Computed values

When VIn₂F₆ (space group No. 12) (alternating spin-up and spin-down (001) planes) is calculated with DFT (PBEsol), the calculated E_gap is 0.0 eV.

We ran r2SCANh on Sr2NH (space group Fd-3m) (on the lattice of Sr2NF) and found that its calculated E_gap is 2.5 eV.

When TaSc₂C₂ (space group No. 15) (-2% (001) biaxial strain) is calculated with HISS+SOC, the calculated E_gap is 0.0 eV.

We ran r2SCAN meta-GGA on Lu6NiIn2 (space group P-62m) and found that its calculated E_gap is 0.0 eV.

We ran PBEsol+DMFT on RuCo5Cu2 (space group Immm) (+3% shear strain between [001] and [100]) and found that its calculated E_gap is 0.0 eV.

We ran HSE12s on RhPtMg₄ (space group No. 65) and found that its calculated E_gap is 0.0 eV.

When CsBrF2 (space group R-3m) (on the lattice of RbBrF2) is calculated with DD-RSH-CAM, the calculated E_gap is 7.7 eV.

When TiP₂O₆F₂ (space group No. 164) is calculated with r2SCAN+D3(BJ), the calculated E_gap is 2.8 eV.

When SnZrMg₂O₆ (space group No. 146) is calculated with HSE06 hybrid DFT, the calculated E_gap is 5.9 eV.

When silver tantalate (space group No. 12) (under an applied pressure of 6 GPa) is calculated with M08-SO, the calculated E_gap is 6.3 eV.

We ran r2SCANh on Ag₃GeF₇ (space group No. 160) (constrained to the Ag₃TiF₇ lattice) and found that its calculated E_gap is 2.2 eV.

When zinc aluminate (space group No. 63) is calculated with HSE06 hybrid DFT, the calculated E_gap is 5.5 eV.

We ran DD-PBE0 on Sc2S3 (space group Fddd) and found that its calculated E_gap is 2.0 eV. When it is measured, the band gap is 2.78 eV.

When TlOI (space group Pmmn) is calculated with HSE06+D3(BJ), the calculated E_gap is 0.9 eV.

We ran rVV10 on C22H18O2 (space group P-1) and found that its calculated E_gap is 2.0 eV.

We ran HSE06 hybrid DFT on RuIr₃O₈ (space group No. 71) and found that its calculated E_gap is 0.0 eV.